transition-state theory on optB88-vdW//r2SCAN+rVV10 (no better than guessing on published processes) predicts that the initial uptake of MoOF4 after the inhibitor acetylacetone (enol) (100 Pa; a layer with a one-molecule gap in each cell wherever it stays) on clean molybdenum (110) versus OH-terminated amorphous SiO2 (4.1 OH/nm²) (10 Pa precursor partial pressure) (remark: r2SCAN+rVV10 missed its lab check on sticking probabilities; first steps on ideal surfaces, not a film's selectivity; one patch of a glass that a learned potential made; the limits are for a further step that takes 1 s or no time; the slab has a lower form; this approach missed its lab check on selectivity; uptake on Mo(110) may be too high) has a lower bound on log10(r_uptake on Mo(110) / r_uptake on SiO2) at 550 °C of 0.4 and an upper limit of log10(R_Mo(110)/R_SiO2) for uptake at 550 °C of 1.5.